Computed values

- MoNa3Br7 (Cm, no. 8): r2SCAN+U+rVV10 nearest-neighbour bond length d(Mo–Br) 2.52 Å, nearest-neighbour bond length d(Na–Br) 2.74 Å
- InAcF6 (Fm-3m, no. 225): r2SCAN nearest-neighbour bond length d(In–F) 2.08 Å, nearest-neighbour bond length d(Ac–F) 2.42 Å
- Ag5Se (Cmmm, no. 65): r2SCAN smallest silver–silver separation d_min 2.88 Å, nearest-neighbour bond length d(Ag–Se) 2.91 Å
- C9H16O3 (P21, no. 4): r2SCAN+rVV10 nearest-neighbour bond length d(H–O) 0.98 Å, nearest-neighbour bond length d(C–H) 1.09 Å, nearest-neighbour bond length d(C–O) 1.22 Å
- GaPtLi4O6 (C2, no. 5): r2SCAN nearest-neighbour bond length d(Pt–O) 1.98 Å, nearest-neighbour bond length d(Ga–O) 1.99 Å, nearest-neighbour bond length d(Li–O) 2.06 Å
- Zr4KS8 (R-3m, no. 166): r2SCAN+rVV10 nearest-neighbour bond length d(Zr–S) 2.57 Å, nearest-neighbour bond length d(K–S) 3.16 Å
- PdRuLa4 (C2/c, no. 15): r2SCAN nearest-neighbour bond length d(La–Ru) 2.64 Å, nearest-neighbour bond length d(La–Pd) 2.95 Å
- FeCo6Ga3 (P21/m): r2SCAN smallest cobalt–cobalt separation d_min 2.42 Å, nearest-neighbour bond length d(Fe–Co) 2.42 Å, nearest-neighbour bond length d(Co–Ga) 2.44 Å
- Ag2SrF8 (I-4, no. 82): r2SCAN nearest-neighbour bond length d(Ag–F) 1.90 Å, nearest-neighbour bond length d(Sr–F) 2.44 Å
- AlCoCe (C2/m, no. 12): r2SCAN nearest-neighbour bond length d(Ce–Co) 2.11 Å, nearest-neighbour bond length d(Co–Al) 2.50 Å
- RuScY (I4mm, no. 107): r2SCAN nearest-neighbour bond length d(Sc–Ru) 2.74 Å, nearest-neighbour bond length d(Y–Ru) 2.92 Å
- MnCrB (Fddd, no. 70): r2SCAN smallest boron–boron separation d_min 2.12 Å, nearest-neighbour bond length d(Mn–B) 2.18 Å, nearest-neighbour bond length d(Cr–B) 2.20 Å
- AuBa3O (C2/m, no. 12): r2SCAN+rVV10 nearest-neighbour bond length d(Ba–O) 2.53 Å, nearest-neighbour bond length d(Ba–Au) 3.24 Å
- MgLaCa2N (P4/mmm, no. 123): r2SCAN+rVV10 nearest-neighbour bond length d(La–N) 2.50 Å, nearest-neighbour bond length d(Ca–N) 2.55 Å, nearest-neighbour bond length d(Ca–Mg) 3.57 Å
- IrCa3Si3 (Cmcm, no. 63): r2SCAN nearest-neighbour bond length d(Ir–Si) 2.47 Å, smallest silicon–silicon separation d_min 2.52 Å, nearest-neighbour bond length d(Ca–Si) 2.99 Å
- PaRuPt2 (P4/mmm): r2SCAN nearest-neighbour bond length d(Pa–Ru) 2.83 Å, smallest platinum–platinum separation d_min 2.83 Å